Computed values

We ran r²SCAN on an ordered alloy with Ga on 1 of 8 Al sites in AlN in P63mc (wurtzite structure, neutral Al7GaN8 cell of symmetry P3m1, in tension along [0001], other stresses relaxed) and found that its energy relative to the unstrained structure at 15% tensile strain is 238.4 meV/atom, its energy relative to the unstrained structure at 16.2% tensile strain is 271.4 meV/atom and its energy relative to the unstrained structure at 17.5% tensile strain is 303.7 meV/atom.